{"compound": "YPd2O4", "space_group": "I41/a, #88", "method": "r²SCAN", "net magnetization [μB/atom]": 0.00}